First-principles data

Q: What does r2SCAN give for CrNiP<sub>2</sub>Sr (I-4m2)?
A: The bulk modulus is 90 GPa.